First-principles data

Crystal & Space group & Case & Method & Result & observed \\
\hline
monoclinic ordered CdTe0.25Se0.25S0.5 & Cm, #8 & - & r²SCAN & density 5.232 g/cm³; mean distance to the nearest neighbour 2.604 Å; lattice constant a 15.96 Å; lattice constant b 4.337 Å; lattice constant c 7.474 Å; β of the conventional cell 117.9 ° & - \\
Li2TiO3 & C2/m & C2/m order with 50% unlike pairs & GGA-PBE & density 3.363 g/cm³; mean distance to the nearest neighbour 2.009 Å & Li2TiO3 (β, C2/c): density 3.413 g/cm³ (ceramic, biphasic sample, nominal 20 mol% Li2TiO3 in Li4SiO4, XRD Rietveld refinement) \\
LiAgMn$_2$O$_4$ & P2/m, #10 & treated as non-magnetic & GGA-PBE & density 5.497 g/cm³; mean distance to the nearest neighbour 1.937 Å & - \\
HfMoTi$_2$O$_8$ & P2, #3 & - & GGA-PBE & density 5.460 g/cm³; mean distance to the nearest neighbour 1.967 Å; lattice constant a 5.497 Å; lattice constant b 5.503 Å; lattice constant c 5.700 Å; β of the conventional cell 118.5 ° & - \\
NiPd & R$\bar{3}$m, #166 & - & GGA-PBE & density 10.27 g/cm³; mean distance to the nearest neighbour 2.629 Å; lattice constant a 2.698 Å; lattice constant c 12.71 Å; mean distance from the Ni site to its 12 nearest neighbours 2.663 Å & - \\
Pb$_2$FeO$_3$ & Immm, #71 & - & GGA-PBE & density 9.037 g/cm³; mean distance to the nearest neighbour 2.161 Å; lattice constant a 3.688 Å; lattice constant b 3.920 Å; lattice constant c 13.17 Å; mean distance from the Fe site to its 4 nearest neighbours 1.931 Å & - \\
Pb3In5 & C222 & - & r²SCAN & density 8.727 g/cm³; mean distance to the nearest neighbour 3.233 Å; lattice constant a 3.331 Å; lattice constant b 6.125 Å; lattice constant c 22.30 Å; mean distance from the In site to its first shell of neighbours 3.183 Å & - \\
hexagonal ReS2Se2V & P-6m2, #187 & - & rev-vdW-DF2 & density 6.718 g/cm³; mean distance to the nearest neighbour 2.441 Å; lattice constant a 3.286 Å; lattice constant c 12.14 Å; mean distance from the V site to its 6 nearest neighbours 2.480 Å & - \\
La$_2$GeSiO$_7$ & Cm, #8 & - & GGA-PBE & density 4.739 g/cm³; mean distance to the nearest neighbour 1.826 Å; lattice constant a 7.381 Å; lattice constant b 9.642 Å; lattice constant c 4.928 Å; β of the conventional cell 101.4 ° & - \\
La$_2$RuGaO$_6$ & I4/m, #87 & - & GGA-PBEsol & density 7.604 g/cm³; mean distance to the nearest neighbour 2.062 Å; lattice constant a 5.476 Å; lattice constant c 7.932 Å; mean distance from the Ga site to its 6 nearest neighbours 1.958 Å & - \\
Pd2Si & Fm-3m & +1% biaxial strain in the (001) plane & GGA-PBEsol & density 8.819 g/cm³; mean distance to the nearest neighbour 2.452 Å; shortest distance from Pd to its first shell of neighbours 2.452 Å; longest distance from Pd to its first shell of neighbours 2.452 Å; strain normal to the (001) plane -1.894 % & unstrained Pd2Si (P-62m): density 9.59 g/cm³ \\
B2 CoAl & Pm-3m & +1.5% uniaxial strain along [001] & GGA-PBEsol & density 6.308 g/cm³; mean distance to the nearest neighbour 2.449 Å; shortest distance from Al to its first shell of neighbours 2.449 Å; longest distance from Al to its first shell of neighbours 2.449 Å; mean transverse strain -0.450 % & unstrained CoAl (cubic, Pm-3m): density 6.04 g/cm³ (theoretical density) \\
PdTe$_2$ (palladium ditelluride) & Pbca, #61 & - & rev-vdW-DF2 & density 8.173 g/cm³; mean distance to the nearest neighbour 2.738 Å; lattice constant a 6.626 Å; lattice constant b 6.686 Å; lattice constant c 6.634 Å; shortest distance from Pd to another atom 2.738 Å & PdTe2 (Cd(OH)2 (C6) type, P-3m1): density 8.33 g/cm³ (single crystal, pycnometry) \\
TaVSe$_5$ & Pm, #6 & - & GGA-PBEsol & density 5.365 g/cm³; mean distance to the nearest neighbour 2.382 Å; lattice constant a 6.550 Å; lattice constant b 3.884 Å; lattice constant c 7.625 Å; β of the conventional cell 90.68 ° & - \\
TiTa$_4$Ru$_5$ & P4/mmm, #123 & - & r²SCAN & density 13.67 g/cm³; mean distance to the nearest neighbour 2.708 Å; lattice constant a 3.057 Å; lattice constant c 16.59 Å; mean distance from the Ta site to its 14 nearest neighbours 2.919 Å & - \\
GaAlTe$_3$ & C2/m, #12 & - & GGA-PBE & density 5.377 g/cm³; mean distance to the nearest neighbour 2.695 Å; lattice constant a 17.80 Å; lattice constant b 4.199 Å; lattice constant c 8.138 Å; β of the conventional cell 103.0 ° & - \\
SnPbO$_2$ & P4/nmm, #129 & - & rev-vdW-DF2 & density 7.696 g/cm³; mean distance to the nearest neighbour 2.279 Å; lattice constant a 3.928 Å; lattice constant c 10.01 Å; mean distance from the Pb site to its 4 nearest neighbours 2.321 Å & - \\
Ta$_2$VN$_3$ & P$\bar{6}$, #174 & - & GGA-PBEsol & density 12.00 g/cm³; mean distance to the nearest neighbour 2.045 Å; lattice constant a 5.079 Å; lattice constant c 2.817 Å; mean distance from the V site to its 6 nearest neighbours 2.073 Å & - \\
SbBP$_2$ & P$\bar{4}$m2, #115 & - & GGA-PBE & density 4.422 g/cm³; mean distance to the nearest neighbour 2.209 Å; lattice constant a 3.129 Å; lattice constant c 7.463 Å; mean distance from the Sb site to its 4 nearest neighbours 3.026 Å & - \\
willemite-II silicon nitride & - & under biaxial strain of -1% in the (001) plane & GGA-PBEsol & density 3.497 g/cm³; mean distance to the nearest neighbour 1.741 Å; shortest distance from Si to its first shell of neighbours 1.741 Å; longest distance from Si to its first shell of neighbours 1.744 Å; strain normal to the (001) plane 1.104 % & unstrained Si3N4 (amorphous): density 3.1 g/cm³ \\
In$_6$P$_3$AsSb$_2$ & Pm, #6 & - & GGA-PBEsol & density 5.301 g/cm³; mean distance to the nearest neighbour 2.602 Å; lattice constant a 7.504 Å; lattice constant b 4.329 Å; lattice constant c 10.61 Å; β of the conventional cell 90.11 ° & - \\
InN (indium nitride) & - & - & GGA-PBE & density 6.691 g/cm³; mean distance to the nearest neighbour 2.179 Å; lattice constant a 3.575 Å; lattice constant c 5.778 Å; mean distance from the In site to its 4 nearest neighbours 2.182 Å & density 6.89 g/cm³ (hexagonal), a = 3.548 Å (hexagonal) \\
SnGeCO & R3m, #160 & - & GGA-PBEsol & density 6.239 g/cm³; mean distance to the nearest neighbour 2.074 Å; lattice constant a 3.680 Å; lattice constant c 14.94 Å; mean distance from the Sn site to its 4 nearest neighbours 2.199 Å & - \\
FePdAgIn & F$\bar{4}$3m, #216 & - & GGA-PBEsol & density 10.05 g/cm³; mean distance to the nearest neighbour 2.744 Å; lattice constant a 6.336 Å; mean distance from the Fe site to its 8 nearest neighbours 2.744 Å & - \\